First-principles data

Formula  Symmetry  Method  Result
C18H36Cl4N8O6Pt  P-1, No. 2  r2SCAN+rVV10  electron density of states mass 14 m_e; effective density of conduction states at 300 K 1.3e+21 per cm³; distance to the next conduction band 0.76 eV; hole mass 11 m_e; hole density of states mass 8.1 m_e; effective density of valence states at 300 K 5.7e+20 per cm³
Ag2MnF6  C2/m, No. 12  r2SCAN+U  electron density of states mass 4.2 m_e; effective density of conduction states at 300 K 2.1e+20 per cm³; distance to the next conduction band of its spin 0.00 eV; distance to the conduction bottom of the other spin 0.97 eV; hole mass 3.8 m_e; hole density of states mass 4.2 m_e
C8H6BCl2N  P-1, No. 2  r2SCAN+rVV10  electron density of states mass 8.5 m_e; effective density of conduction states at 300 K 6.3e+20 per cm³; distance to the next conduction band 0.01 eV; hole mass 10 m_e; hole density of states mass 7.7 m_e; effective density of valence states at 300 K 5.3e+20 per cm³
SrAl4O7  C2/c, No. 15  DFT-r2SCAN  electron density of states mass 0.44 m_e; effective density of conduction states at 300 K 7.2e+18 per cm³; distance to the next conduction band 2.40 eV; hole mass 2.1 m_e; hole density of states mass 6.6 m_e; effective density of valence states at 300 K 4.2e+20 per cm³
KIBr6  P1, No. 1  r2SCAN+rVV10  electron density of states mass 5.0 m_e; effective density of conduction states at 300 K 2.8e+20 per cm³; distance to the next conduction band 0.20 eV; hole mass 1.9 m_e; hole density of states mass 2.4 m_e; effective density of valence states at 300 K 9.3e+19 per cm³
TlTaO4  P2/c, No. 13  DFT-r2SCAN  electron density of states mass 0.97 m_e; effective density of conduction states at 300 K 2.4e+19 per cm³; distance to the next conduction band 0.44 eV; hole mass 1.7 m_e; hole density of states mass 3.8 m_e; effective density of valence states at 300 K 1.9e+20 per cm³
NiGaBO4  Cmcm, No. 63  r2SCAN+U  electron density of states mass 0.41 m_e; effective density of conduction states at 300 K 6.5e+18 per cm³; distance to the next conduction band of its spin 0.47 eV; hole mass 2.1 m_e; hole density of states mass 2.1 m_e; effective density of valence states at 300 K 7.4e+19 per cm³
V12O29  P-1, No. 2  r2SCAN+U  electron density of states mass 3.2 m_e; effective density of conduction states at 300 K 1.4e+20 per cm³; distance to the next conduction band of its spin 0.19 eV; distance to the conduction bottom of the other spin 0.03 eV; hole mass 1.9 m_e; hole density of states mass 2.9 m_e